Computed values

r²SCAN run on GdCu2 (space group Imma), +3% (001) biaxial strain, out-of-plane dimension fixed finished: magnetic moment = 2.48 μB per atom
GGA-PBEsol run on RbCrSe2 (space group R-3m), lattice parameters set to CsCrSe2 values finished: magnetic moment = 0.75 μB per atom
rSCAN run on CoAuAl (space group F-43m) (remark: not the ground state) finished: magnetic moment = 0.62 μB per atom
DFT-LDA run on TiCo3Al2 (space group P4/mmm) finished: magnetic moment = 0.04 μB per atom
GGA-PBEsol run on Ti5Fe4Ir (space group P4/mmm) finished: magnetic moment = 0.06 μB per atom
r2SCAN+SOC run on infinite-layer CaFeO2 (space group P4/mmm) finished: magnetic moment = 0.89 μB per atom
BEEF-vdW run on VSn2 (space group P6222) finished: magnetic moment = 0.29 μB per atom
GGA-PBEsol run on Pb2FeNbO6 (space group Fm-3m) (remark: not the ground state) finished: magnetic moment = 0.48 μB per atom